{"compound": "In4NP2As", "space_group": "Pm", "method": "PBEsol", "remark": "doubtful: the result may have an error that comes from the set-up or the analysis", "average distance from the In site to the atoms in its nearest-neighbour shell [angstrom]": 2.432}
{"compound": "In2IBr", "space_group": "C2/m", "method": "rev-vdW-DF2", "average distance from the In site to the atoms in its nearest-neighbour shell [angstrom]": 2.895}
{"compound": "In4SiO8", "space_group": "C2/m", "method": "r2SCAN", "average distance from the In site to the atoms in its nearest-neighbour shell [angstrom]": 2.338}